Simulation summary

| Compound | Case | Functional | Remark | Result |
|---|---|---|---|---|
| an As dangling bond (backed by three Ga) near the interface of HfO2 on GaAs(110) | 1.2 Å into the GaAs from interface 2, the lower (110) face of GaAs against HfO2, total charge 0, reaction: As• + H2 → As-H + H | HISS | one path at one site in one model; the dangling bond's spin starts on another atom; the released atom ends up bonded, not free; not checked against measurements | forward barrier 0.93 eV; reverse barrier 1.08 eV; reaction energy (final less initial state) -0.15 eV |
| a Si dangling bond (backed by three O) near the interface of nitrided SiO2 on Si(110) | 6.1 Å into the amorphous SiO2 from interface 1, total charge 0, reaction: Si• + H2 → Si-H + H | r2SCAN | one path at one site in one model; the same calculation in HSE06 missed its lab check | forward barrier 0.46 eV; reverse barrier 0.06 eV; reaction energy (final less initial state) 0.40 eV |
| a Si dangling bond (backed by one Ge, one O and one Si) near the interface of HfO2/SiO2 on Si0.75Ge0.25(001) strained to Si | 0.6 Å into the Si0.75Ge0.25 from interface 1, the upper (001) face of Si0.75Ge0.25 against SiO2, total charge 0, reaction: Si• + H2S → Si-SH + H | LC-ωPBE | one path at one site in one model; the released atom ends up bonded, not free; an end point may not be fully relaxed; more than one step, with one saddle converged; not checked against measurements | forward barrier 0.54 eV |
| undercoordinated Si atom with two Si neighbours and one O neighbour near the interface of an Al-doped HfO2/SiO2 stack on Si(001) | 0.5 Å into the Si from interface 1, the upper (001) face of Si against SiO2, total charge 0, reaction: Si• + H2 → Si-H + H | RPBE | one path at one site in one model; the same calculation in HSE06 missed its lab check | forward barrier 1.05 eV |
| near-interface N dangling bond back-bonded to two Al and one Ga for Si3N4 on polar Al0.25Ga0.75N faces | 0.8 Å into the Al0.25Ga0.75N from interface 2, the N face, (000-1), of Al0.25Ga0.75N against Si3N4, total charge 0, reaction: N• + H2 → N-H + H | r2SCAN | one path at one site in one model; the released atom ends up bonded, not free; the start is hardly a minimum; the H2 is bound to the site; not checked against measurements | forward barrier 0.00 eV |
| a-HfO2/a-InGaZnO4 interface with a nearby oxygen vacancy | 0.7 Å into the amorphous HfO2 from interface 2, total charge +2, reaction: H in the O vacancy + H on a nearby anion → the vacancy + H2 | r2SCAN | one path at one site in one model; the reactants have a lower arrangement; not checked against measurements | forward barrier 0.36 eV; reaction energy (final less initial state) 0.04 eV |
| O vacancy near the amorphous SiO2/amorphous InGaZnO4 interface (model 2) | 1.8 Å into the amorphous SiO2 from interface 2, total charge 0, reaction: the O vacancy + H2 → 2 H on its cations | r2SCAN | one path at one site in one model; not checked against measurements | forward barrier 1.70 eV; reverse barrier 1.94 eV; reaction energy (final less initial state) -0.24 eV |
| SiO2 layer on Si0.75Ge0.25(001) strained to match silicon in-plane | Si dangling bond (backed by two Si and one Ge, a model of the Pb1 centre) near the interface, 1.0 Å into the Si0.75Ge0.25 from interface 1, total charge +1, reaction: Si-H + H in a bond of the channel → bare Si + H2 | HISS | one path at one site in one model; the H2 is bound to the site; the reactants have a lower arrangement; the same calculation in HSE06 missed its lab check | forward barrier 0.80 eV; reaction energy (final less initial state) 0.24 eV |
| a-La2O3/a-SiO2 interface with a nearby oxygen vacancy | 1.8 Å into the amorphous La2O3 from interface 1, total charge +1, reaction: H in the O vacancy → the vacancy + H on a nearby anion | HSE06 | one path at one site in one model; not checked against measurements | forward barrier 2.49 eV; reverse barrier 0.42 eV; reaction energy (final less initial state) 2.07 eV |
| near-interface V_O, a-Al2O3 on bixbyite In2O3(001) | 0.0 Å into the bixbyite In2O3 from interface 1, total charge +2, reaction: H in the O vacancy + H on a nearby anion → the vacancy + H2 | r2SCAN | one path at one site in one model; not checked against measurements | forward barrier 1.30 eV; reverse barrier 0.11 eV; reaction energy (final less initial state) 1.19 eV |
| O vacancy near the interface of SiO2 on both polar faces of 4H-SiC | 3.1 Å into the amorphous SiO2 from interface 1, the Si face, (0001), of 4H-SiC against SiO2, total charge 0, reaction: Si-Si + H2O → Si-OH + H-Si | HISS | one path at one site in one model; a route with other bond changes is lower; not checked against measurements | forward barrier 3.38 eV; reverse barrier 4.32 eV |
| vacant oxygen site near the boundary between (11-20)-oriented ZnO and its amorphous Al2O3 overlayer | 0.5 Å into the ZnO from interface 1, total charge 0, reaction: the O vacancy + H2 → 2 H on its cations | r2SCAN | one path at one site in one model; the H2 is bound to the site; not checked against measurements | forward barrier 0.71 eV; reverse barrier 1.40 eV; reaction energy (final less initial state) -0.69 eV |
| a-Al2O3/a-InGaZn4O7 interface with a nearby oxygen vacancy | 5.1 Å into the amorphous Al2O3 from interface 2, total charge +2, reaction: H in the O vacancy + H on a nearby anion → the vacancy + H2 | HSE06 | one path at one site in one model; may include a change elsewhere in the stack; not checked against measurements | forward barrier 1.32 eV; reverse barrier 1.12 eV; reaction energy (final less initial state) 0.21 eV |
| a-Al2O3/a-In3GaZn2O8 interface with a nearby oxygen vacancy | 1.7 Å into the amorphous In3GaZn2O8 from interface 2, total charge +1, reaction: H in the O vacancy → the vacancy + H on a nearby anion | HISS | one path at one site in one model; not checked against measurements | forward barrier 1.94 eV; reverse barrier 1.91 eV; reaction energy (final less initial state) 0.03 eV |
| normally bonded Si-Si pair near the interface between SiO2 and the (001) face of Si0.5Ge0.5 constrained to the Si in-plane lattice parameter | 1.6 Å into the Si0.5Ge0.5 from interface 1, total charge 0, reaction: Si-Si + H2 → Si-H + H-Si | HSE06 | one path at one site in one model; the reactants have a lower arrangement; not checked against measurements | forward barrier 1.69 eV; reaction energy (final less initial state) 0.04 eV |
| vacant O site near the interface of (001)-oriented monoclinic HfO2 on amorphous SiO2 | 6.0 Å into the amorphous SiO2 from interface 1, total charge 0, reaction: Si-Si + H2O → Si-OH + H-Si | RPBE | one path at one site in one model; may include a change elsewhere in the stack; not checked against measurements | forward barrier 1.77 eV; reverse barrier 2.28 eV; reaction energy (final less initial state) -0.51 eV |
| AsGaIn≡As• centre near the interface of Al2O3 on As-terminated In0.5Ga0.5As(001) | 1.3 Å into the In0.5Ga0.5As from interface 1, the upper As-terminated (001) face of In0.5Ga0.5As against Al2O3, total charge +1, reaction: As-H + H in a bond of the channel → bare As + H2 | HISS | one path at one site in one model; the bonds that change differ from those named; the reactants have a lower arrangement; a lower spin state wasn't relaxed; not checked against measurements | forward barrier 2.14 eV; reaction energy (final less initial state) 1.26 eV |
| regular Ga-O bond near the interface of amorphous SiO2 on β-Ga2O3(010) | 1.5 Å into the β-Ga2O3 from interface 1, total charge 0, reaction: Ga-O + H2 → Ga-H + H-O | HSE06 | one path at one site in one model; not checked against measurements | forward barrier 1.23 eV; reverse barrier 0.71 eV; reaction energy (final less initial state) 0.52 eV |
| N dangling bond (backed by three Al) near the interface of Al2O3 on Al0.25Ga0.75N(0001) | 1.1 Å into the Al0.25Ga0.75N from interface 2, the N face, (000-1), of Al0.25Ga0.75N against Al2O3, total charge 0, reaction: N• + H2 → N-H + H | HISS | one path at one site in one model; the start was held apart, and is no minimum; the H2 is bound to the site; the released atom ends up bonded, not free; a doubtful saddle; no saddle lies above both ends; not checked against measurements | forward barrier 0.00 eV |
| regular Al-O bond near the a-ZrO2/a-Al2O3 interface | 1.0 Å into the amorphous Al2O3 from interface 1, total charge 0, reaction: Al-O + H2 → Al-H + H-O | r²SCAN+rVV10 | one path at one site in one model; not checked against measurements | forward barrier 0.33 eV; reverse barrier 0.27 eV; reaction energy (final less initial state) 0.06 eV |
| regular Hf-O bond near the a-HfO2/a-InGa3Zn2O8 interface | 3.0 Å into the amorphous HfO2 from interface 1, total charge 0, reaction: Hf-O + H2O → Hf-OH + H-O | r²SCAN+rVV10 | one path at one site in one model; a route with other bond changes is lower; may include a change elsewhere in the stack; the reactants have a lower arrangement; not checked against measurements | forward barrier 1.09 eV |
| a regular O atom near the interface of amorphous Al2O3 on β-Ga2O3(-201) | 3.4 Å into the amorphous Al2O3 from interface 1, total charge +1, reaction: O-H → H on another O, sought towards the channel's middle | HSE06 | one path at one site in one model; the reactants have a lower arrangement; not checked against measurements | forward barrier 0.24 eV; reaction energy (final less initial state) 0.17 eV |
| trivalent Ge center back-bonded to two Ge atoms and one O atom near the Ge(001)/GeO2 interface | 0.9 Å into the Ge from interface 1, total charge 0, reaction: Ge-H → bare Ge + H on a nearby anion | RPBE | one path at one site in one model; not checked against measurements | forward barrier 0.64 eV; reverse barrier 0.09 eV; reaction energy (final less initial state) 0.55 eV |
| C3≡Si• dangling bond near the Al2O3/4H-SiC(0001) interface | 0.8 Å into the 4H-SiC from interface 1, the Si face, (0001), of 4H-SiC against Al2O3, total charge 0, reaction: Si• + HF → Si-F + H | LC-ωPBE | one path at one site in one model; a route with other bond changes is lower; not checked against measurements | forward barrier 1.03 eV; reverse barrier 0.88 eV |
| a-ZrO2/a-SiO2 interface with a nearby oxygen vacancy | 1.2 Å into the amorphous ZrO2 from interface 1, total charge 0, reaction: the O vacancy + H2 → 2 H on its cations | HISS | one path at one site in one model; the bonds that change differ from those named; the H2 is bound to the site; may include a change elsewhere in the stack; not checked against measurements | forward barrier 0.16 eV; reverse barrier 1.79 eV; reaction energy (final less initial state) -1.63 eV |
| Ga DB backed by three N atoms near the GaN(0001)/Al2SiO5 interface | 0.9 Å into the GaN from interface 1, the Ga face, (0001), of GaN against Al2SiO5, total charge 0, reaction: Ga• + H2 → Ga-H + H | r2SCAN | one path at one site in one model; the released atom ends up bonded, not free; not checked against measurements | forward barrier 0.61 eV |
| an O vacancy near the interface of Al2O3 on Ga-terminated GaAs(001) | 1.1 Å into the amorphous Al2O3 from interface 1, the upper cation-terminated (001) face of GaAs against Al2O3, total charge +1, reaction: H in the O vacancy → the vacancy + H on a nearby anion | r2SCAN | one path at one site in one model; not checked against measurements | forward barrier 1.39 eV; reverse barrier 0.64 eV; reaction energy (final less initial state) 0.75 eV |
| Si3≡Si• dangling bond near the Al2O3/Si(001) interface | 0.9 Å into the Si from interface 1, the upper (001) face of Si against Al2O3, total charge 0, reaction: Si• + NH3 → Si-NH2 + H | RPBE | one path at one site in one model; the bonds that change differ from those named; the released atom ends up bonded, not free; not checked against measurements | forward barrier 1.72 eV |
| Si dangling bond back-bonded to three N atoms near the interface of Si3N4 on the polar faces of GaN | 5.1 Å into the amorphous Si3N4 from interface 2, the N face, (000-1), of GaN against Si3N4, total charge 0, reaction: Si-H + H′2 → Si-H′ + HH′ | HISS | one path at one site in one model; a route with other bond changes is lower; not checked against measurements | forward barrier 3.02 eV; reverse barrier 3.02 eV |
| a Si dangling bond (backed by two N and one O) near the interface of Si4O5N2 on Si(001) | 4.1 Å into the amorphous Si4O5N2 from interface 1, total charge 0, reaction: Si• + HF → Si-F + H | LC-ωPBE | one path at one site in one model; not checked against measurements | forward barrier 2.05 eV; reverse barrier 1.74 eV; reaction energy (final less initial state) 0.31 eV |
| an O vacancy near the interface of amorphous HfO2 on amorphous In2O3 | 0.5 Å into the amorphous In2O3 from interface 2, total charge +1, reaction: H in the O vacancy → the vacancy + H on a nearby anion | r2SCAN | one path at one site in one model; not checked against measurements | forward barrier 1.00 eV |
| an O vacancy near the interface of amorphous HfO2 on monolayer WSe2 | 2.5 Å into the amorphous HfO2 from interface 1, total charge +1, reaction: H in the O vacancy → the vacancy + H on a nearby anion | HSE06+D3(BJ) | one path at one site in one model; not checked against measurements | forward barrier 2.23 eV; reverse barrier 0.22 eV; reaction energy (final less initial state) 2.01 eV |